DFT results

Compound  Symmetry  Theory  Remark  Result
BaCdO2  P3121  PET-OMat-S (machine-learned potential)  -  GH 16.42 GPa; modulus of elasticity (Hill average) 45.59 GPa; elastic stiffness coefficient c11 97.11 GPa; elastic stiffness coefficient c12 68.41 GPa; elastic stiffness coefficient c13 49.66 GPa; elastic stiffness coefficient c33 86.99 GPa
Ni2PtMo  I-4m2  MACE-MPA-0 (machine-learned potential)  -  GH 105.2 GPa; modulus of elasticity (Hill average) 279.6 GPa; elastic stiffness coefficient c11 348.8 GPa; elastic stiffness coefficient c12 234.3 GPa; elastic stiffness coefficient c13 216.3 GPa; elastic stiffness coefficient c33 421.6 GPa
Mg7S2Se3Te2  R3m  PET-OMAD-S (machine-learned potential)  -  GH 12.40 GPa; modulus of elasticity (Hill average) 33.96 GPa; elastic stiffness coefficient c11 63.89 GPa; elastic stiffness coefficient c12 34.95 GPa; elastic stiffness coefficient c13 30.09 GPa; elastic stiffness coefficient c33 71.29 GPa
HgCdMgSe3  P3m1  PET-OMat-S (machine-learned potential)  -  GH 14.95 GPa; modulus of elasticity (Hill average) 40.26 GPa; elastic stiffness coefficient c11 68.60 GPa; elastic stiffness coefficient c12 34.02 GPa; elastic stiffness coefficient c13 29.31 GPa; elastic stiffness coefficient c33 70.63 GPa
Ca2LaY  P4mm  PET-OMat-S (machine-learned potential)  -  GH 10.68 GPa; modulus of elasticity (Hill average) 27.56 GPa; elastic stiffness coefficient c11 42.57 GPa; elastic stiffness coefficient c12 8.00 GPa; elastic stiffness coefficient c13 17.86 GPa; elastic stiffness coefficient c33 25.81 GPa
ZnMg2PbSe4  Pm  PET-MAD-S 1.6 (machine-learned potential)  -  GH 13.99 GPa; modulus of elasticity (Hill average) 37.50 GPa; Voigt-Reuss-Hill Poisson ratio ν_VRH 0.340; longitudinal sound velocity vl (polycrystalline) 3.449 km s⁻¹; S-wave velocity of the polycrystalline material 1.698 km s⁻¹; θD from the mean sound velocity 188.7 K
NaBiTi2O6  Pmm2  SevenNet-l3i5 (machine-learned potential)  -  GH 28.59 GPa; modulus of elasticity (Hill average) 74.18 GPa; Voigt-Reuss-Hill Poisson ratio ν_VRH 0.297; longitudinal sound velocity vl (polycrystalline) 4.325 km s⁻¹; S-wave velocity of the polycrystalline material 2.324 km s⁻¹; θD from the mean sound velocity 326.1 K
La2C2N4ClF  Pm  PBEsol  -  GH 34.37 GPa; modulus of elasticity (Hill average) 90.13 GPa; frequency of the highest optical mode at Γ in the computed cell 2059 cm⁻¹; Voigt-Reuss-Hill Poisson ratio ν_VRH 0.311; longitudinal sound velocity vl (polycrystalline) 5.220 km s⁻¹; S-wave velocity of the polycrystalline material 2.733 km s⁻¹
MgLi2SiSe4  I-4  PET-MAD-S 1.6 (machine-learned potential)  -  GH 15.64 GPa; modulus of elasticity (Hill average) 40.88 GPa; elastic stiffness coefficient c11 48.12 GPa; elastic stiffness coefficient c12 24.59 GPa; elastic stiffness coefficient c13 31.07 GPa; elastic stiffness coefficient c33 49.09 GPa
BaFrF3  R3c  PBEsol  -  GH 9.61 GPa; modulus of elasticity (Hill average) 26.26 GPa; elastic stiffness coefficient c11 55.96 GPa; elastic stiffness coefficient c12 33.95 GPa; elastic stiffness coefficient c13 25.59 GPa; elastic stiffness coefficient c33 32.43 GPa
CdCa3O4  Pmmm  PBEsol  -  GH 70.01 GPa; modulus of elasticity (Hill average) 176.2 GPa; Voigt-Reuss-Hill Poisson ratio ν_VRH 0.258; longitudinal sound velocity vl (polycrystalline) 6.820 km s⁻¹; S-wave velocity of the polycrystalline material 3.894 km s⁻¹
TiSi3O8  C2/m  PET-OMAD-S (machine-learned potential)  -  GH 172.9 GPa; modulus of elasticity (Hill average) 426.8 GPa; Voigt-Reuss-Hill Poisson ratio ν_VRH 0.234; longitudinal sound velocity vl (polycrystalline) 10.81 km s⁻¹; S-wave velocity of the polycrystalline material 6.372 km s⁻¹; θD from the mean sound velocity 1032 K
Ga2Al3PAs4  Imm2  GFN1-xTB (tight binding)  -  GH 30.72 GPa; modulus of elasticity (Hill average) 79.46 GPa; Voigt-Reuss-Hill Poisson ratio ν_VRH 0.293; empirical-model Hv 4.638 GPa; longitudinal sound velocity vl (polycrystalline) 5.065 km s⁻¹; S-wave velocity of the polycrystalline material 2.739 km s⁻¹
TaTiZn4  Pmmm  SevenNet-l3i5 (machine-learned potential)  -  GH 36.26 GPa; modulus of elasticity (Hill average) 100.0 GPa; Voigt-Reuss-Hill Poisson ratio ν_VRH 0.379; longitudinal sound velocity vl (polycrystalline) 4.615 km s⁻¹; S-wave velocity of the polycrystalline material 2.037 km s⁻¹; θD from the mean sound velocity 274.4 K
In2SbS  P4/mmm  PET-OMAD-S (machine-learned potential)  -  GH 28.27 GPa; modulus of elasticity (Hill average) 73.17 GPa; elastic stiffness coefficient c11 93.80 GPa; elastic stiffness coefficient c12 57.13 GPa; elastic stiffness coefficient c13 25.58 GPa; elastic stiffness coefficient c33 129.3 GPa
V4IrAu  P4/mmm  PET-OMat-S (machine-learned potential)  -  GH 33.63 GPa; modulus of elasticity (Hill average) 95.23 GPa; elastic stiffness coefficient c11 215.3 GPa; elastic stiffness coefficient c12 204.7 GPa; elastic stiffness coefficient c13 159.6 GPa; elastic stiffness coefficient c33 221.4 GPa
Cu4NbMg  F-43m  SevenNet-l3i5 (machine-learned potential)  -  GH 49.36 GPa; modulus of elasticity (Hill average) 131.1 GPa; elastic stiffness coefficient c11 176.4 GPa; elastic stiffness coefficient c12 102.8 GPa; elastic stiffness coefficient c44 60.13 GPa; Voigt-Reuss-Hill Poisson ratio ν_VRH 0.328
SnPb2MgTe4  C2/m  PET-OMat-S (machine-learned potential)  -  GH 20.56 GPa; modulus of elasticity (Hill average) 52.85 GPa; Voigt-Reuss-Hill Poisson ratio ν_VRH 0.285; longitudinal sound velocity vl (polycrystalline) 3.171 km s⁻¹; S-wave velocity of the polycrystalline material 1.738 km s⁻¹; θD from the mean sound velocity 180.7 K
Zn3Pd2  R-3m  PET-MAD-S 1.6 (machine-learned potential)  -  GH 24.41 GPa; modulus of elasticity (Hill average) 68.52 GPa; elastic stiffness coefficient c11 209.2 GPa; elastic stiffness coefficient c12 94.43 GPa; elastic stiffness coefficient c13 71.18 GPa; elastic stiffness coefficient c33 180.8 GPa
W3Ta2V  P4/mmm  PET-MAD-S 1.6 (machine-learned potential)  -  GH 67.41 GPa; modulus of elasticity (Hill average) 181.8 GPa; elastic stiffness coefficient c11 288.1 GPa; elastic stiffness coefficient c12 158.3 GPa; elastic stiffness coefficient c13 157.2 GPa; elastic stiffness coefficient c33 280.0 GPa
BiFrCl6  R-3  PBEsol  -  GH 2.98 GPa; modulus of elasticity (Hill average) 7.98 GPa; elastic stiffness coefficient c11 12.69 GPa; elastic stiffness coefficient c12 5.17 GPa; elastic stiffness coefficient c13 4.03 GPa
FeNaO3  R-3c  PBEsol  not the ground state  GH 71.02 GPa; modulus of elasticity (Hill average) 186.7 GPa; largest on-site spin moment 2.027 Bohr magnetons; Voigt-Reuss-Hill Poisson ratio ν_VRH 0.314; longitudinal sound velocity vl (polycrystalline) 7.665 km s⁻¹; S-wave velocity of the polycrystalline material 3.990 km s⁻¹
Ga4PAs2Sb  R3m  PET-OMat-S (machine-learned potential)  -  GH 35.31 GPa; modulus of elasticity (Hill average) 87.46 GPa; elastic stiffness coefficient c11 106.5 GPa; elastic stiffness coefficient c12 30.95 GPa; elastic stiffness coefficient c13 27.58 GPa; elastic stiffness coefficient c33 116.5 GPa
ZnPtTi4  P4/mmm  PET-OMat-S (machine-learned potential)  -  GH 56.07 GPa; modulus of elasticity (Hill average) 146.4 GPa; elastic stiffness coefficient c11 175.1 GPa; elastic stiffness coefficient c12 108.9 GPa; elastic stiffness coefficient c13 104.3 GPa; elastic stiffness coefficient c33 150.7 GPa
PtHfSi  Pnma  r2SCAN  -  GH 111.3 GPa; modulus of elasticity (Hill average) 283.5 GPa; Voigt-Reuss-Hill Poisson ratio ν_VRH 0.273; longitudinal sound velocity vl (polycrystalline) 5.061 km s⁻¹; S-wave velocity of the polycrystalline material 2.827 km s⁻¹; θD from the mean sound velocity 372.1 K
Hg3PClI2  Pm  PET-MAD-S 1.6 (machine-learned potential)  -  GH 8.50 GPa; modulus of elasticity (Hill average) 22.08 GPa; Voigt-Reuss-Hill Poisson ratio ν_VRH 0.298; longitudinal sound velocity vl (polycrystalline) 2.088 km s⁻¹; S-wave velocity of the polycrystalline material 1.120 km s⁻¹; θD from the mean sound velocity 117.0 K
Tl2KRbBr4  P2/m  PBEsol  -  GH 7.34 GPa; modulus of elasticity (Hill average) 19.34 GPa; frequency of the highest optical mode at Γ in the computed cell 109.9 cm⁻¹; Voigt-Reuss-Hill Poisson ratio ν_VRH 0.316; longitudinal sound velocity vl (polycrystalline) 2.376 km s⁻¹; S-wave velocity of the polycrystalline material 1.232 km s⁻¹
Mg2NaRbP2  P4mm  PET-OMat-S (machine-learned potential)  -  GH 12.51 GPa; modulus of elasticity (Hill average) 30.72 GPa; elastic stiffness coefficient c11 69.97 GPa; elastic stiffness coefficient c12 4.44 GPa; elastic stiffness coefficient c13 13.29 GPa; elastic stiffness coefficient c33 13.59 GPa
RuZrLiSb  F-43m  PET-OMAD-S (machine-learned potential)  -  GH 62.36 GPa; modulus of elasticity (Hill average) 162.2 GPa; elastic stiffness coefficient c11 189.7 GPa; elastic stiffness coefficient c12 108.9 GPa; elastic stiffness coefficient c44 83.40 GPa; Voigt-Reuss-Hill Poisson ratio ν_VRH 0.301
Sn4STe3  R-3m  PBEsol  -  GH 30.06 GPa; modulus of elasticity (Hill average) 75.17 GPa; elastic stiffness coefficient c11 89.53 GPa; elastic stiffness coefficient c12 25.40 GPa; elastic stiffness coefficient c13 38.30 GPa; elastic stiffness coefficient c33 68.90 GPa
Ni4Ti  I4/m  EAM (force field)  -  GH 61.47 GPa; modulus of elasticity (Hill average) 162.7 GPa; elastic stiffness coefficient c11 222.2 GPa; elastic stiffness coefficient c12 107.2 GPa; elastic stiffness coefficient c13 132.5 GPa; elastic stiffness coefficient c33 190.2 GPa
Hg3Zn5S5Se3  P3m1  PBEsol  -  GH 22.17 GPa; modulus of elasticity (Hill average) 59.63 GPa; elastic stiffness coefficient c11 90.30 GPa; elastic stiffness coefficient c12 48.17 GPa; elastic stiffness coefficient c13 45.11 GPa; elastic stiffness coefficient c33 123.1 GPa